Simulation summary

Crystal; Space group; Method; Softest optical mode frequency at q = 0 (negative if unstable) [cm^-1]
ordered Mg₀.₅Hg₀.₅S; R3m; PET-MAD-S 1.6 (machine-learned potential); 47.22